Calculated properties

## 4H-SiC in P63mc, P on Si's site next to interstitial O, 4H polytype, charge -1, on the Si site with 4 C at 1.88 to 1.89 Å, atom: O with 1 P at 1.77 Å, 3 Si at 1.78 to 1.80 Å and 5 C at 2.27 to 2.32 Å, part of the defect
HSE06 ΔSCF on r2SCAN geometries results
remark: such values missed their lab check
O 1s BE shift referenced to the oxygen-on-carbon defect with charge +2: -4.01 eV

## amorphous In-Ga-Zn-O (In:Ga:Zn = 3:1:2), O atom (of a hydroxyl; neighbours Zn at 2.09 Å (which has 4 O), In at 2.20 Å (5 O), In at 2.33 Å (6 O); H at 0.984 Å; 0.98 Å from the defect) at interstitial H (charge -1; as a hydroxyl; nearest metals Zn at 2.3 Å, Zn at 2.5 Å, In at 2.8 Å, In at 2.8 Å and Zn at 2.9 Å)
HSE06 ΔSCF on r2SCAN geometries results
remark: a learned potential made the glass; it may ionize in a larger cell; metals trap two of the electrons, and in HSE06 such forms are almost never as stable as charge +1; without the cell's charged background, about 0.2 eV higher per unit of positive charge
O 1s core-level shift (CLS) from the mean O binding energy in the pristine film: 2.01 eV

## clean m-ZrO₂(-111), O atom (bonded to H and C, and to Zr of the surface) of intact adsorbed HCOOH, surface coverage 0.75 nm⁻²
HSE06 ΔSCF on r2SCAN+rVV10 geometries results
remark: not checked against measurements; at best metastable, as a reacted form is lower
O 1s core-level shift (CLS) from the O with H and C as bonded neighbors in an isolated HCOOH molecule: -2.20 eV

## a-InGaZnO₄, O atom (of a hydroxyl; neighbours In at 2.13 Å (which has 5 O), In at 2.17 Å (6 O); H at 0.985 Å; 0.98 Å from the defect) at an O vacancy holding two H (charge 0; as one H on metal and a hydroxyl; the missing O was bonded to 3 In; nearest metals In at 2.0 Å, In at 2.1 Å, In at 2.3 Å, Zn at 3.0 Å and Zn at 3.2 Å)
r2SCAN ΔSCF results
remark: a learned potential made the glass; it may ionize in a larger cell; includes a lasting rearrangement of the glass
O 1s core-level shift (CLS) from the mean O binding energy in the pristine film: 1.10 eV